First-principles data

r²SCAN predicts that an O atom (neighbours Ga at 1.80 Å (which has 4 O), Ga at 1.90 Å (4 O), Zn at 2.01 Å (5 O); 3.42 Å from the defect) at an O vacancy holding two H (charge 0; as two H on metals; the missing O was bonded to 4 In; nearest metals In at 2.1 Å, In at 2.3 Å, In at 2.3 Å, In at 2.5 Å and Zn at 3.5 Å) in low-density amorphous InGaZnO₄ (5.53 g/cm³) (remark: such values missed their lab check; a learned potential made the glass; the structure isn't a minimum in HSE06) has a ¹⁷O QCC (C_Q) of 5.14 MHz and a quadrupole asymmetry parameter η of 0.69.